ωB97M-V//ωB97X-D3(BJ) run on gaseous MgPh2, name: diphenylmagnesium (remark: not checked against measurements) finished: vertical ionization energy = 8.63 eV, adiabatic ionization energy = 7.84 eV, adiabatic electron affinity = 0.47 eV, anion vertical detachment energy = 1.05 eV
HSE06 run on gallium monophosphide, Cu incorporated on the Ga sublattice (Cu_Ga), charge 0, spin 1, about C3v symmetry, nucleus: Ga with 4 P at 2.34 to 2.37 Å, 3.9 Å from the atom with the most spin, mean of 3 alike (remark: sensitive to the k-mesh; rough, as it's sensitive to the k-mesh; the isotropic part lacks core polarization) finished: principal ⁶⁹Ga hyperfine value (smallest in size) = -19.0 MHz, principal ⁶⁹Ga hyperfine value (middle in size) = -19.1 MHz, principal ⁶⁹Ga hyperfine value (largest in size) = -20.4 MHz
PBEsol run on indium monoarsenide (F-43m), pure shear stress on the (110) plane in the [1-10] direction (remark: not checked against measurements; another distortion may set in much earlier) finished: engineering shear strain at the peak stress = 31.5 %
r2SCAN with a full core hole run on InGaZnO4 in a low-density amorphous state at 5.24 g/cm³, O atom (neighbours Ga at 1.86 Å (which has 4 O), Ga at 1.90 Å (4 O), Zn at 2.03 Å (4 O), Zn at 2.27 Å (4 O)), melt-quench model no. 7, without defects, 1 eV smearing, energy calibration from the experimental ZnO peak position (remark: not checked against measurements; a learned potential made the glass) finished: peak cross-section of the O K-edge absorption (1st of 3 peaks) = 1.46 Mb, peak cross-section of the O K-edge absorption (2nd of 3 peaks) = 1.00 Mb, peak cross-section of the O K-edge absorption (3rd of 3 peaks) = 0.36 Mb